Within LDA, the strontium hafnium iron oxide Sr3HfFe2O9 (No. 123) is found to have a DOS within ~0.4 eV of EF of 0.226 states/eV per atom, a spin polarization near the Fermi level of -36.21 % and a largest local magnetic moment (spin contribution) of 2.755 μ_B.
NbMo3Se7Te (P3m1) was studied in r2SCAN+rVV10, where its DOS within ~0.4 eV of EF equals 0.252 states/eV per atom.